crystal	symmetry	case	method	remark	electron band mass [m₀]
SnPtS₂Se₂	-	freestanding sheet, biaxial strain ε_∥ = +2.4%	PBE	doubtful: the result may have an error that comes from the set-up or the analysis	0.53
SrO₂	I4/mmm, #139	using the BaO₂ cell parameters	LDA	doubtful	0.65
HfZrS4	C2/m	-0.5% biaxial strain in the (100) plane	PBE+D3(BJ)	doubtful	0.54
β-Ge3N4	P63/m	-	PBEsol	-	0.25
Sc₄InN₅	R3̄m, #166	-	WC	-	0.37
ScInO₃	R3̄c, #167	-	PBE	-	0.35
BaPbHf₂O₆	Amm2, #38	-	PBEsol	doubtful	0.69
cubic perovskite PbTiO₃	-	-	mBJ	doubtful	0.86
LiAgTaNbO₆	R3, #146	using the NaLiTaNbO₆ cell parameters	PBE	-	1.28
Pb₂ZrTiO₆	I4/m, #87	-	BLYP	-	0.90
Rb2Mg2SbBi	P4mm	-	PBEsol+D3	-	0.10
Al₄TeSe₂S	P3m1, #156	-	PBE+D3(BJ)	-	0.46
In2TeSe	P63mc	-	r2SCAN+D3(BJ)	-	0.10
AgNO₃	R3m, #160	-	WC	-	0.80
Zn₅SSe₃Te	Imm2, #44	-1.5% (001) biaxial strain	LDA	-	0.10
KHClF	Ima2, #46	-	PBEsol	-	0.48